DFT results

1. clean Cu(111) surface, Si atom (in SiH2; bonded to 2 H, and to 3 Cu of the surface) of the adsorbed product of the step SiH2Cl* → SiH2* + Cl* (earlier: SiH2Cl2 dissociates at its bond to Cl), θ = 1.14 nm⁻²: RPBE ΔSCF on r2SCAN+rVV10 geometries (remark: its lab check passed, but had no case like this; the product may have lower forms) Si 2p3/2 BE (vs. EF, one-point calibration to experiment) 99.16 eV
2. cubic NbC (Fm-3m, #225), vacancy-mediated Ca diffusion, substituting for Nb, as a complex with a vacant Nb site: r2SCAN meta-GGA (remark: not checked against measurements) solute–vacancy binding enthalpy at 0 K (positive when the pair is bound) -0.07 eV
3. clean AlAs(110), reaction GeH4(g) → GeH3* + H* (dissociative adsorption; GeH3 goes to the Al atom and H to the As atom) at two bonded surface atoms (bare Al and bare As), 1.36 nm² cell: RPBE//r2SCAN+rVV10 (remark: r2SCAN+rVV10 missed its lab check on barriers) energy barrier relative to the adsorbed reactants 1.06 eV, ETS relative to the separated reactants 1.08 eV, reverse barrier height 0.59 eV
4. N absorbed interstitially just under the (111) surface of Mo, N coverage 5.8 atoms/nm² (3 per cell), most weakly bound atom at its most stable subsurface site within 2.15 Å of the surface, the rest staying adsorbed: rev-vdW-DF2 vertical position of N above the clean surface's outermost atoms -2.40 Å, nearest N–Mo separation 2.04 Å, d(N–N) to the nearest other atom of the adlayer 3.73 Å, net Bader charge of N -1.41 e